First-principles data

Compound  Symmetry  Case  Method  Result
Al₂CdSe₂Te₂  Ama2, #40  C2 chemical order, 50% hetero-pairs  PET-OMAD-S (machine-learned potential)  formation energy -0.53 eV atom⁻¹
LaYGa2O6  P4/mmm  -  PBE  theoretical band gap Eg 3.02 eV